DFT results

* a bilayer of GaSe-type GaInS2 (S-In-Ga-S from the bottom) on PtSe2 in AbC BccB stacking, sites lettered from the bottom, anions in capitals, strained to a common lattice: r²SCAN+rVV10 (remark: not checked against measurements) VB maximum position w.r.t. the vacuum above the slab (at 0.24 of the Γ→K segment) -5.522 eV, VBM weight on layer 1 from the bottom 82 %, VBM weight on layer 2 from the bottom 18 %, conduction band minimum (CBM) relative to the top-side vacuum level, at 0.48 of the way from Γ to M -3.951 eV, wavefunction weight on layer 1 from the bottom at the conduction band edge Ec 95 %, wavefunction weight on layer 2 from the bottom at the conduction band edge Ec 5 %